Q: What does r2SCAN+D3(BJ) give for a neutral vacancy on the indium sublattice (site 3 of 5) in GaIn$_{5}$P$_{6}$ (Cm, #8) (36-atom supercell, elemental reference states)?
A: The formation energy is 4.92 eV.

Task: estimate the r2SCAN+rVV10 result for a neutral vacancy on the chlorine sublattice (2-fold site) in a sheet of ZnLiCl$_{3}$ (40-atom supercell, elemental reference states).
Answer: formation energy 3.99 eV

Task: estimate the r2SCAN meta-GGA result for a neutral vacancy on the iridium sublattice (site 2 of 3) in Ir$_{2}$K$_{3}$O$_{6}$ (R-3, #148) (44-atom supercell, elemental reference states) (remark: doubtful: the cells may be in different spin or electronic states, so their differences needn't come from the stated change).
Answer: formation energy 2.22 eV

Task: estimate the r2SCAN+rVV10 result for a neutral Ag interstitial in AgCr4AlS8 (F-43m) (28-atom cell, from the pure elements) (remark: not the ground state).
Answer: formation energy 2.40 eV

Task: estimate the r2SCAN+D3(BJ)-ATM+SOC result for a neutral vacancy on the gold sublattice (site 4 of 7) in InAu$_{14}$Pd (Amm2, #38) (32-atom supercell, elemental reference states) (remark: doubtful: it includes the strain energy of another functional's geometry).
Answer: formation energy 0.52 eV

Q: What does GGA-PBEsol give for a neutral molybdenum-on-titanium antisite (12-fold site) in Mo$_{2}$WTi$_{3}$B$_{4}$ (Amm2, #38) (30-atom supercell, elemental reference states)?
A: The formation energy is 0.55 eV.

Q: What does DFT-LDA give for a neutral vacancy on the germanium sublattice in ordered TiVGe$_{0.5}$Si$_{0.5}$ (P4mm, #99) (24-atom supercell, elemental reference states) (remark: doubtful: it includes the strain energy of another functional's geometry)?
A: The formation energy is 4.35 eV.

Task: estimate the HSE06 hybrid DFT result for a neutral vacancy on the magnesium sublattice in CoLaMg$_{2}$Ba (P4/mmm, #123) (30-atom supercell, elemental reference states) (remark: doubtful: it includes the strain energy of another functional's geometry).
Answer: formation energy 1.55 eV